DFT results

Formula, Symmetry, Case, Method, Remark, Result, experimental value
LuTaO4 (lutetium tantalate), "C2/m, No. 12", -, r2SCAN meta-GGA, -, min. optical phonon freq. at Γ (imag. as negative) 54.28 cm^-1; isotropic average of the lattice thermal conductivity tensor at room temperature 7.920 W/m·K; isotropic average of the lattice thermal conductivity tensor at room temperature in the absence of isotopic disorder 7.924 W/m·K, -
Al3AsSb2, "P-4m2, No. 115", -, DFT (PBEsol), -, compression modulus 59 GPa, -
indium gallium sulfide InGaS2, "P21/m, No. 11", -, r2SCAN meta-GGA, without LO-TO splitting, highest phonon wavenumber at q = 0 (without LO–TO splitting) 430 cm^-1, -
potassium sodium magnesium arsenide KNaMg2As2, "P4mm, No. 99", -, r2SCAN meta-GGA, -, total (electronic + ionic) dielectric constant 14.0, -
CdMgSTe, "R3m, No. 160", -, HISS, -, volume 28.6 Å^3/atom, -
HfSeH2, "R-3m, No. 166", -, optB88-vdW, -, volume 12.7 Å^3/atom, -
potassium rubidium iridium hydride K2RbIrH6, "Fm-3m, No. 225", -, r2SCAN meta-GGA, -, formation energy -0.44 eV per atom, -
Rb2PbCl6 (rubidium hexachloroplumbate), "P-3m1, No. 164", -, DFT (PBEsol), -, calculated Eg (direct) 1.181 eV, -
rock-salt SrS, Fm-3m, -, DFT (PBEsol), -, ν (Hill average) 0.233; longitudinal acoustic velocity (polycrystalline average) 5.168 km/s; shear sound speed (polycrystalline) 3.050 km/s; Debye temperature from elastic wave velocities 336.6 K, -
ZrO2 (zirconium dioxide), "Pca21, No. 29", -, r2SCAN+D3(BJ)-ATM, -, "mean electronic dielectric constant ε∞ 5.038; n_avg (long-wavelength limit, mean over directions) 2.245", "ZrO2 (phase not stated): electronic permittivity 4.84, refractive index 2.19"
magnesium cadmium zinc sulfide MgCdZn2S4, "P-42m, No. 111", -, r2SCAN meta-GGA, -, volume 21.7 Å^3/atom, -
CsYSe2, R-3m, -, HSE06 hybrid DFT, -, calculated Eg (direct) 3.460 eV, -
AcSBr, "P4/nmm, No. 129", +1.2% [001] uniaxial strain, r2SCAN+SOC, -, "strain energy per atom 1.095 meV per atom; uniaxial stress (+ tensile, − compressive) 0.907 GPa", -
hexagonal Fe2Ge, -, -, PET-OMat-S (machine-learned potential), without LO-TO splitting, highest phonon wavenumber at q = 0 (without LO–TO splitting) 266 cm^-1, -
In3NPSb, "Cm, No. 8", -, HSE06 hybrid DFT, -, volume 24.7 Å^3/atom, -
NbSiC2, "R3m, No. 160", -, DFT (PBEsol), -, "product of resistivity and electron mean free path, averaged over directions 13.67 10⁻¹⁶ Ω m²; ρ0λ within the basal plane 14.58 10⁻¹⁶ Ω m²; ρλ along the c-axis 12.15 10⁻¹⁶ Ω m²; ν (Hill average) 0.327; longitudinal acoustic velocity (polycrystalline average) 7.856 km/s; shear sound speed (polycrystalline) 3.987 km/s", -
Ca3S2Se, "P-3m1, No. 164", -, PET-MAD-S 1.6 (machine-learned potential), -, compression modulus 56 GPa, -
La-Pt-Zn compound LaPt2Zn2, "P4/mmm, No. 123", -, vdW-DF3-opt2, -, N(E) within ~0.2 eV of EF 0.467 states/eV per atom, -
Ta-W-Mo compound Ta4WMo, "Amm2, No. 38", -, DFT (PBEsol), -, volume 16.8 Å^3/atom, -
Zr-Ni-Al compound ZrNi6Al, "P4/mmm, No. 123", +3% (110) biaxial strain, r2SCAN meta-GGA, -, min. optical phonon freq. at Γ (imag. as negative) 128.1 cm^-1, -
hafnium zirconium titanium nitride HfZrTiN3, "P-6m2, No. 187", -, r2SCAN meta-GGA, -, density 8.978 g cm⁻³; average distance from each atom to its closest neighbor 2.217 Å; a 3.094 Å; c lattice constant 16.04 Å; avg. NN distance at the Ti site (6 neighbors) 2.188 Å, -
Hg5S2Te3, R3m, -, Stillinger-Weber (force field), -, VRH shear modulus G 16.10 GPa; Young's modulus (Voigt–Reuss–Hill average) 43.56 GPa; elastic modulus C11 71.14 GPa; elastic modulus C12 38.75 GPa; elastic modulus C13 36.72 GPa; elastic modulus C33 78.57 GPa, -
Ag2KPO3S, "Cm, No. 8", -, r2SCAN meta-GGA, -, volume 16.3 Å^3/atom, -
MgCs2C2O6, "R-3m, No. 166", -, optB88-vdW, doubtful: it relaxed to a cell whose proportions differ from the given one's by over 8%, mh* (harmonic average over directions) 1.971 m_0, -